Computed values

In2SnS (space group I-42d) / PET-OMat-S (machine-learned potential) / ΔHf: -0.20 eV atom⁻¹
AuLaO2 (space group No. 166) / GGA-PBEsol / ΔHf: -2.19 eV atom⁻¹
Cs3AgAuI (space group I4/mmm) / MACE-MPA-0+D3(BJ) (machine-learned potential) / ΔHf: -0.63 eV atom⁻¹
CdZnSSe (space group No. 187) / r2SCAN+rVV10 / ΔHf: -0.63 eV atom⁻¹
Zr4MoPd (space group No. 123) / r²SCAN / ΔHf: -0.22 eV atom⁻¹
InGaAlBP4 (space group No. 82) / PET-OMAD-S (machine-learned potential) / ΔHf: -0.28 eV atom⁻¹
SnGeSSe3 (space group No. 6) / GGA-PBEsol (remark: doubtful: it includes the strain energy of another functional's geometry) / ΔHf: -0.25 eV atom⁻¹
K2Lu4TaNbO12 (space group No. 8) / HSE / ΔHf: -3.13 eV atom⁻¹
AgCuTl2Se4 (space group No. 121) / TPSS (remark: doubtful: it includes the strain energy of another functional's geometry) / ΔHf: -0.15 eV atom⁻¹
RbKPtH2 (space group No. 160) / RPA@r2SCAN / ΔHf: -0.32 eV atom⁻¹
Ag2SbS3 (space group No. 44) / HSE (remark: doubtful: it relaxed to a cell whose proportions differ from the given one's by over 8%) / ΔHf: -0.17 eV atom⁻¹
Ca2Zn4SiGe3 (space group No. 38) / PET-MAD-S 1.6 (machine-learned potential) / ΔHf: -0.37 eV atom⁻¹
CaTaO3 (space group No. 74) / GAM / ΔHf: -2.34 eV atom⁻¹
CdZnGe2Sb4 (space group No. 82) / LDA / ΔHf: 0.04 eV atom⁻¹
Cs2Al2P2S (space group No. 12) / HSE / ΔHf: -0.89 eV atom⁻¹
Cu2SnS3 (space group No. 36) / HSE / ΔHf: -0.43 eV atom⁻¹; vs observed: Cu2SnS3 (phase not stated): formation enthalpy = -242.6 kJ/mol, or -0.4191 eV/atom (298 K, EMF)
ordered RhSn1.5Si0.5 (space group No. 42) / PET-OMat-S (machine-learned potential) / ΔHf: -0.32 eV atom⁻¹
TiRu4 (space group No. 87) / PET-MAD-S 1.6 (machine-learned potential) / ΔHf: -0.16 eV atom⁻¹
Sn3S2Se (space group Cmcm) / optB88-vdW (remark: doubtful: it includes the strain energy of another functional's geometry) / ΔHf: -0.50 eV atom⁻¹
TaNiSi (space group No. 189) / r²SCAN / ΔHf: -0.61 eV atom⁻¹
Hg5SeTe4 (space group Imm2) / r²SCAN / ΔHf: -0.21 eV atom⁻¹
RuNiGaSi (space group Pmmm) / r²SCAN / ΔHf: -0.37 eV atom⁻¹
In3Al2N2As3 (space group No. 160) / LDA (remark: doubtful: it includes the strain energy of another functional's geometry) / ΔHf: -0.22 eV atom⁻¹
chalcopyrite CuTlSe2 / LDA / ΔHf: -0.19 eV atom⁻¹; vs observed: formation enthalpy = -97.91 kJ/mol (298 K, EMF)
Ta4WRu3 (space group No. 139) / WC (remark: doubtful: it includes the strain energy of another functional's geometry) / ΔHf: -0.30 eV atom⁻¹
BiGa3S2Te4 (space group R3m) / HSE06+D3(BJ) / ΔHf: -0.30 eV atom⁻¹
Ti7Cr (space group No. 65) / SevenNet-0 (machine-learned potential) / ΔHf: -0.01 eV atom⁻¹
LaIr (space group R-3m) / GGA-PBEsol / ΔHf: -0.45 eV atom⁻¹
CaMgGa3 (space group I-4m2) / r2SCAN+SOC / ΔHf: -0.44 eV atom⁻¹
Ga3AlBP5 (space group No. 160) / AM05 (remark: doubtful: it includes the strain energy of another functional's geometry) / ΔHf: -0.27 eV atom⁻¹
Pb2SnS3 (space group No. 164) / PET-OMAD-S (machine-learned potential) / ΔHf: -0.52 eV atom⁻¹
PtNi3Al4 (space group No. 65) / r²SCAN / ΔHf: -0.76 eV atom⁻¹